ωB97X-D3(BJ) run on gaseous Sb(vinyl)⁺, doublet, cation of: vinylantimony finished: Hirshfeld charge on the Sb atom = 0.81 e, Hirshfeld charge on the vinyl ligand = 0.19 e, Hirshfeld spin population on the Sb atom = 0.94, Hirshfeld spin population on the vinyl ligand = 0.06
B2GP-PLYP-D3(BJ)//ωB97X-D3(BJ) run on the gas-phase ion-pair formation e⁻ + As(NH2) → As⁺ + NH2⁻ + e⁻ (remark: not checked against measurements; a ground state's spin is unsure; an atom's spin-orbit lowering may be too small) finished: thermochemical threshold energy at 0 K = 11.61 eV
r²SCAN+rVV10 with PBEsol's Born charges and ε∞ run on SrTiO3 perovskite, (110)-oriented film under 0% biaxial strain, space group R3c, pseudocubic axes with a ≤ b, single domain, 0 K, constant strain (remark: this method missed its lab check; a very soft mode makes the permittivity uncertain normal to the film; functionals disagree over twofold along one direction; functionals disagree on how polar it is; the cell is polar, so this may be a frozen ferroelectric's response; its symmetry isn't settled; omits the quantum motion that keeps real SrTiO3 non-polar) finished: lowest principal static permittivity = 325, lower bound on the middle principal static permittivity = 420, lower bound on the highest principal static permittivity = 510
HSE06-D3(BJ)//r²SCAN+rVV10 run on Cu2O(100) slab with 5.6 bridge-bonded OH per nm² (native Cu oxide model), reaction O-H* + SiMe3(NMe2) → O-SiMe3* + HNMe2 (SiMe3(NMe2) = (dimethylamino)trimethylsilane), 1.43 nm² supercell (remark: r2SCAN+rVV10 missed its lab check on barriers) finished: activation barrier (from the adsorbed state) = 0.92 eV, transition-state energy (relative to the separated reactants) = -0.13 eV
rev-vdW-DF2 run on adsorbed CHCHCCHCH on Mo(110) finished: shortest bond from adsorbate C to surface Mo = 2.15 Å, longest C-H bond length within the adsorbate = 1.13 Å, longest C-C bond length within the adsorbate = 1.45 Å
transition-state theory on rev-vdW-DF2//r²SCAN+rVV10 run on bare Ru(0001), isopropoxodimethylaluminium adsorbed on a full inhibitor layer of (dimethylamino)trimethylsilane (bound by SiMe3(NMe2) → SiC5H14N* + ½ H2; 1.9 per nm²), less one molecule per cell,, 1.57 nm² cell, gas at 10 Pa (remark: not checked against measurements; with estimated vibrations) finished: log10 of the equilibrium fractional coverage by the intact molecule, ignoring reactions (250 °C) = 0.0
DFT (r2SCAN) run on zircon-type hafnium silicate, P at the Si position next to a vacancy on the O sublattice (PSi–VO), lowest formation energy configuration for each q (remark: not checked against measurements) finished: lowest principal value of the elastic dipole (positive if it expands the crystal) (charge -3, Fermi level at the valence band top) = 0.1 eV, middle principal value of the elastic dipole (positive if it expands the crystal) (charge -3, Fermi level at the valence band top) = 14.8 eV, highest principal value of the elastic dipole (positive if it expands the crystal) (charge -3, Fermi level at the valence band top) = 23.9 eV
PBEsol + Kubo-Greenwood run on tungsten (W) [Im-3m, no. 229], N atoms dispersed at random in the lattice interstices, 6.0 defects per 100 lattice sites, static lattice, directionally averaged (remark: not checked against measurements; spin-orbit coupling, which is left out, would probably raise it) finished: residual resistivity = 41.4 μΩ cm, residual resistivity per defect concentration = 6.9 μΩ cm per % of sites